wurtzite cadmium(II) selenide (11-20) surface (space group P6_3mc, #186), film thickness 6.4 Å
functional: HSE06@PBE
ionization potential: 6.4 eV
experiment: CdSe (wurtzite, P63mc): ionisation energy = 6.62 eV (photothreshold)

AlCu (11-20) surface (space group P-6m2, #187), film thickness 8.4 Å
functional: LDA
density of states within about 0.2 eV of the Fermi level: 0.341 states/eV per atom